DFT results

r2SCAN on r2SCAN+rVV10 geometries gives a surface Ru atom (bonded to 9 Ru, and to Sn of the adsorbate; level with the adsorbate-free surface's top heavy atom; one of 2 alike) beside intact adsorbed Sn(NMe2)4 on clean (0001) surface of ruthenium (areal coverage of 0.99 per square nanometer) (remark: partly dissociated, with a bond stretched by over 18%; at best metastable, as a reacted form is lower) a Q_Bader of Ru (ground state) of -0.14 e and a QTAIM charge of Ru in the presence of the core hole, including the hole's charge of -0.41 e.
r2SCAN on r2SCAN+rVV10 geometries gives a surface Ru atom (bonded to H, 6 Al and 4 Ru; level with the adsorbate-free surface's top heavy atom) beside intact adsorbed AlEt3 on bare RuAl(110) (coverage 1.00 per nm²) a Q_Bader of Ru (ground state) of -1.72 e and a QTAIM charge of Ru in the presence of the core hole, including the hole's charge of -1.55 e.